[HSE06@PBE] platinum diselenide, 2D sheet: electron affinity = 4.25 eV
[AM05] B2NP, 2D sheet: electron affinity = 3.24 eV
[GGA-PBE] SSbScSeTe, 2D sheet, isotropic in-plane strain of +1% (remark: doubtful): electron affinity = 4.71 eV
[GGA-PBE] molybdenum diselenide, 2D sheet: electron affinity = 3.87 eV
[HSE06@PBE] zirconium disulfide, 2D sheet, using the SnS2 cell parameters: electron affinity = 4.79 eV
[HSE06@PBE] ordered In0.5Ga0.5Se, 2D sheet (remark: doubtful): electron affinity = 3.85 eV
[GGA-PBE] MnNiP2S6, 2D sheet, uniaxial strain of -1% parallel to the shortest primitive vector: electron affinity = 5.10 eV
[GGA-PBEsol] bismuth(III) sulfide, 2D sheet: electron affinity = 5.37 eV
[GGA-PBE] MoS2Se2W, 2D sheet: electron affinity = 3.72 eV
[LDA] gallium telluride, 2D sheet, using the GaSe cell parameters: electron affinity = 3.67 eV
[HSE06@PBE] Mo2SSe3, sheet (remark: doubtful): electron affinity = 3.27 eV
[LDA] BiSbSnTe4, 2D sheet, uniaxial strain of +2% in the sheet plane, transverse to the shortest primitive vector: electron affinity = 4.80 eV
[GGA-PBEsol] InSbSeTe2, 2D sheet (remark: doubtful): electron affinity = 4.34 eV
[LDA] germanium selenide, 2D sheet (remark: doubtful): electron affinity = 3.45 eV
[LDA] MoSSe, 2D sheet, isotropic in-plane strain of +3% (remark: doubtful): electron affinity = 4.64 eV
[GGA-PBEsol] ordered PbS0.5Se0.5, 2D sheet: electron affinity = 3.01 eV
[PBE0@PBE] InSbSe2Te, 2D sheet (remark: doubtful): electron affinity = 4.47 eV
[HSEsol] Sb2SeTe2, 2D sheet: electron affinity = 4.30 eV
[rev-vdW-DF2] aluminum nitride, 2D sheet, isotropic in-plane strain of -1.6%: electron affinity = 2.62 eV
[PW91] tin monosulfide, 2D sheet: electron affinity = 3.23 eV
[AM05] CdSSeSn, 2D sheet (remark: doubtful): electron affinity = 3.60 eV
[GGA-PBE] SnGeSSe, sheet (remark: doubtful): electron affinity = 4.04 eV
[LDA] BiGeSbTe4, 2D sheet, isotropic in-plane strain of +0.5% (remark: doubtful): electron affinity = 5.30 eV
[GGA-PBE] ordered Hf0.5Ti0.5S3, 2D sheet, isotropic in-plane strain of -2% (remark: doubtful): electron affinity = 5.22 eV